Simulation summary

* MnFe5Co (Cm, #8), +1% biaxial strain parallel to (100): GGA-PBE near-Fermi-level density of states (DOS, window half-width ≈ 0.2 eV) 0.955 states/eV per atom, spin polarization P close to the Fermi level 41.46 %, largest local magnetic moment (spin contribution) 2.463 μ_B, E_strain 2.794 meV/atom, average in-plane normal stress (+ tensile, − compressive) 3.578 GPa
* Ga2B2N3P (Pmm2, #25), under 6 GPa pressure: vdW-DF-cx near-Fermi-level density of states (DOS, window half-width ≈ 0.2 eV) 0.187 states/eV per atom
* AuInO2 (P6_3/mmc, #194), uniaxial strain ε = +1.2% along [11-20]: LDA (remark: doubtful) near-Fermi-level density of states (DOS, window half-width ≈ 0.2 eV) 0.062 states/eV per atom
* cubic antiperovskite MgCNi3: LDA near-Fermi-level density of states (DOS, window half-width ≈ 0.2 eV) 0.853 states/eV per atom
* PtAu3 (Pm-3m, #221), in the Ru3Pt lattice: GGA-PBE (remark: doubtful) near-Fermi-level density of states (DOS, window half-width ≈ 0.2 eV) 0.392 states/eV per atom, average Fermi velocity 7.326 10⁵ m/s, shear modulus (VRH average) 74.38 GPa, Hill-averaged Young's modulus 212.1 GPa, elastic tensor component C11 517.8 GPa, elastic tensor component C44 134.4 GPa
* Co2PtNiSi4 (Pm, #6), under 6 GPa pressure: TPSS near-Fermi-level density of states (DOS, window half-width ≈ 0.2 eV) 0.287 states/eV per atom
* HfTiN (Cmmm), -3% uniaxial strain along [010], other dimensions held: LDA near-Fermi-level density of states (DOS, window half-width ≈ 0.2 eV) 0.456 states/eV per atom
* Ga4N3As (Pmm2, #25): GGA-PBE (remark: doubtful: the k-mesh, or the interpolation on it, may be too coarse) near-Fermi-level density of states (DOS, window half-width ≈ 0.2 eV) 0.088 states/eV per atom
* BaLu2Hf (P-6m2, #187): GGA-PBE near-Fermi-level density of states (DOS, window half-width ≈ 0.2 eV) 1.025 states/eV per atom, average Fermi velocity 2.982 10⁵ m/s
* ordered Zr0.5Ti0.5C (R-3m, #166): r2SCAN+SOC near-Fermi-level density of states (DOS, window half-width ≈ 0.2 eV) 0.135 states/eV per atom
* VZr2NbSi4 (Pmm2, #25): GGA-PBE near-Fermi-level density of states (DOS, window half-width ≈ 0.2 eV) 0.694 states/eV per atom
* Ba2PbSnO6 (P4/mmm, #123), uniaxial strain ε = -1% along [110]: r2SCAN+D3(BJ) (remark: doubtful: the average over energy may be far from the value at the Fermi level itself, and can even change the other way) near-Fermi-level density of states (DOS, window half-width ≈ 0.2 eV) 0.180 states/eV per atom